Computed values

| Formula | Case | Method | Remark | Result |
|---|---|---|---|---|
| reaction Al(C2H5)2(MeCp)* → Al(C2H5)(MeCp)* + C2H5* on Al/Sc-terminated Al3Sc(111) | - | RPBE//rev-vdW-DF2 | - | E_TS − E_IS, with the adsorbed reactant as initial state 0.60 eV; E_TS relative to the gas-phase reactant 0.68 eV |
| H-transfer step from adsorbed HN(CH3)2 to the Cu(111) surface, HN(CH3)2* → N(CH3)2* + H* | - | optB88-vdW//rev-vdW-DF2 | the same calculation in rev-vdW-DF2 missed its lab check | E_TS − E_IS, with the adsorbed reactant as initial state 1.64 eV; E_TS relative to the gas-phase reactant 0.71 eV |
| reaction Ru(CH3C(O)CHC(CH2)O)(acac)2* → Ru(acac)2* + CH3C(O)CHC(CH2)O* on Ru(10-15) | acac: acetylacetonate | rev-vdW-DF2 | this method missed its lab check | E_TS − E_IS, with the adsorbed reactant as initial state 0.70 eV |
| reaction SiH3SiHSiH3* → SiH3SiH* + SiH3* on Mo/Si-terminated tetragonal MoSi2(110) | - | optB88-vdW//rev-vdW-DF2 | the same calculation in rev-vdW-DF2 missed its lab check; an adsorbate has partly split | E_TS − E_IS, with the adsorbed reactant as initial state 0.48 eV |
| surface step SiH2OC(CH3)(CHC(CH3)(O))* → SiHOC(CH3)(CHC(CH3)(O))* + H* on the Mo(111) surface | - | rev-vdW-DF2 | this method missed its lab check | E_TS − E_IS, with the adsorbed reactant as initial state 0.22 eV |
| H-transfer step from adsorbed CH3C(CH)OH to the Rh(111) surface, CH3C(CH)OH* → CH2C(CH)OH* + H* | - | optB88-vdW//rev-vdW-DF2 | the same calculation in rev-vdW-DF2 missed its lab check | E_TS − E_IS, with the adsorbed reactant as initial state 0.64 eV |
| the reaction CH3CH2CH2* → CH3CHCH2* + H* on Al/Co-terminated CoAl(110) | - | rev-vdW-DF2 | this method missed its lab check | E_TS − E_IS, with the adsorbed reactant as initial state 0.10 eV |
| H-transfer step from adsorbed BHF2 to the W(110) surface, BHF2* → BF2* + H* | - | rev-vdW-DF2 | this method missed its lab check | E_TS − E_IS, with the adsorbed reactant as initial state 0.21 eV; E_TS relative to the gas-phase reactant -1.01 eV |
| formation of Ni(CO)3* and CO* from Ni(CO)4* on the Al/Ni-terminated (110) facet of NiAl already carrying 22.4 Ni adatoms per nm² | lateral cell area: 0.94 nm² | r2SCAN+rVV10//rev-vdW-DF2 | the same calculation in rev-vdW-DF2 missed its lab check on clean surfaces' barriers; the surface itself rearranges; may include the slab's own magnetism; an adsorbed state may be short-lived; it may split as it lands | E_TS − E_IS, with the adsorbed reactant as initial state 0.15 eV |
| elementary step SiH2N(CH3)2* + * → SiHN(CH3)2* + H* on Mo5Si3(110) with Si termination | - | r2SCAN+rVV10//rev-vdW-DF2 | the same calculation in rev-vdW-DF2 missed its lab check; the barrier may be too low, as DFT didn't follow the whole path | E_TS − E_IS, with the adsorbed reactant as initial state 0.68 eV |
| the reaction CH3C(O)CC(CH3)O* → CH3CCC(CH3)O* + O* on Al/Rh-terminated RhAl(110) | - | r2SCAN+rVV10//rev-vdW-DF2 | the same calculation in rev-vdW-DF2 missed its lab check | E_TS − E_IS, with the adsorbed reactant as initial state 0.76 eV |
| reaction TiCpCl3* → Ti(cyclo[CCHCHCHCH])Cl3* + H* on Al-terminated Al3Ti(110) | - | optB88-vdW//rev-vdW-DF2 | the same calculation in rev-vdW-DF2 missed its lab check | E_TS − E_IS, with the adsorbed reactant as initial state 1.14 eV; E_TS relative to the gas-phase reactant 0.07 eV |